DFT (r2SCAN) run on intermetallic La₄Rh₃Pd (Pmm2) finished: resistivity–mean free path product along the worst axis = 22.5 ×10⁻¹⁶ Ω m²
DFT (r2SCAN) run on intermetallic Sc₂Zr₂Rh₃ (R3̄m) finished: CIELAB lightness L* = 75, CIELAB red-green coordinate a* = 1, b* (CIELAB color) = 11, C* = 11
r²SCAN+rVV10 shifted to the HSE06 gap run on cesium platinum antimonide (Cs₂PtSb₂) (Cmcm) finished: theoretical E_onset − Eg = 0.21 eV, direct-transition absorption onset at α = 10 × 10⁴ cm⁻¹ = 1.52 eV, absorption coefficient at 589 nm from direct transitions = 34 per μm, ideal solar cell efficiency for a 0.5 μm thick absorber with direct absorption only = 26.9 %
r²SCAN+U run on Bi2ZnFeO6 (P4mm) finished: unsigned on-site spin magnetic moment (Fe, w/ SOC) = 3.37 μB
r²SCAN shifted to the HSE06 gap run on silver magnesium oxide (Ag₄MgO₆) (R3̄m) finished: RI (long-wavelength limit) = 2.65, high-frequency dielectric constant = 7.03, refractive index n (λ = 589 nm) = 2.15, optical birefringence (λ → ∞) = 0.690, birefringence at 589 nm = 0.384, direct-transition absorption onset at α = 1 × 10⁴ cm⁻¹ = 1.28 eV
r²SCAN shifted to the HSE06 gap with spin–orbit coupling run on PbBiO₂I (Cmcm) finished: theoretical E_onset − Eg = 0.32 eV, direct-transition absorption onset at α = 10 × 10⁴ cm⁻¹ = 3.27 eV, absorption coefficient at 589 nm from direct transitions = 0.00 per μm, ideal solar cell efficiency for a 0.5 μm thick absorber with direct absorption only = 5.7 %
r²SCAN shifted to the HSE06 gap run on Sr₆N₃H₂I (P3̄m1) finished: no(589 nm) = 2.34, real part of the refractive index for E ∥ c at 589 nm = 2.43
r²SCAN+rVV10 run on Cs3K2TlBr6 (C2/m) finished: energy separation between the two highest valence bands = 0.66 eV
DFT (r2SCAN) run on ordered LiMg₀.₅Zn₀.₅F₃ (R3) finished: electron DOS mass mde = 0.62 m0, conduction-band effective DOS at 300 K = 1.2e+19 cm^-3, ΔE to next CB = 4.85 eV, effective mass of a hole (m*h) = 16 m0, effective hole mass for density of states calculations = 20 m0, effective DOS Nv (T = 300 K) = 2.2e+21 cm^-3
r²SCAN+rVV10 run on Ba3PdAs4 (Immm) finished: formation energy per atom = -1.1 eV/atom
DFT (r2SCAN) run on lead platinum oxide (Pb₂PtO₄) (Pbam) finished: electron DOS mass mde = 0.37 m0, conduction-band effective DOS at 300 K = 5.7e+18 cm^-3, ΔE to next CB = 0.36 eV, effective mass of a hole (m*h) = 1.8 m0, effective hole mass for density of states calculations = 3.7 m0, effective DOS Nv (T = 300 K) = 1.8e+20 cm^-3
DFT (r2SCAN) run on intermetallic Ti₅Al (Cmmm) finished: average QTAIM charge of Ti = 0.33 e, average QTAIM charge of Al = -1.44 e